| Formula | Symmetry | System | Theory | Remark | Result |
|---|---|---|---|---|---|
| TiSe2 | Pbcn | -1.6% biaxial strain in the (001) plane | DFT-PBEsol | doubtful | electronic density of states near the Fermi level (within about 0.4 eV) 0.392 states/eV per atom |
| InAl6Sb3As4 | C2/m | at 2 GPa | DFT-PBEsol | - | electronic density of states near the Fermi level (within about 0.4 eV) 0.355 states/eV per atom |
| Pt3Tl | Pm-3m | - | DFT (LDA) | - | electronic density of states near the Fermi level (within about 0.4 eV) 0.707 states/eV per atom; frequency of the highest optical mode at Γ in the computed cell 177.9 cm⁻¹ |
| CaLaZn | Cm | - | hybrid DFT (HSE06) | - | electronic density of states near the Fermi level (within about 0.4 eV) 0.823 states/eV per atom |
| WF5 | C2/c | - | MS-PBEl | - | electronic density of states near the Fermi level (within about 0.4 eV) 0.555 states/eV per atom |
| ordered GeS1.25Se0.75 | Pm | on the lattice of Pt4S5Se3 | DFT (LDA) | - | electronic density of states near the Fermi level (within about 0.4 eV) 0.256 states/eV per atom |
| Heusler HfPd2Al | - | - | DFT (LDA) | - | electronic density of states near the Fermi level (within about 0.4 eV) 0.551 states/eV per atom |
| Ca2N2Se | C2/c | - | DFT-PBEsol | - | electronic density of states near the Fermi level (within about 0.4 eV) 0.559 states/eV per atom; shear modulus (VRH average) 16.82 GPa; Hill-averaged Young's modulus 44.21 GPa; frequency of the highest optical mode at Γ in the computed cell 1567 cm⁻¹; Poisson's ratio from the Hill-averaged bulk and shear moduli 0.315; polycrystalline longitudinal sound velocity 4.238 km s⁻¹ |